Computed values

Compound  Space group  Method  Nb 4d partial density of states at the Fermi level per eV per Nb atom  Ni 3d partial density of states at the Fermi level per eV per Ni atom  Pd 4d partial density of states at the Fermi level per eV per Pd atom
Nb6NiPd  I4/mmm  r²SCAN  1.00  0.89  0.45